Computed values

Within r²SCAN+D3(BJ), the (10-10) surface plane of Y3MgN [No. 167] (3.9 Å thick layer) is found to have an electronic density of states near the Fermi level (within about 0.2 eV) of 0.983 states/eV per atom.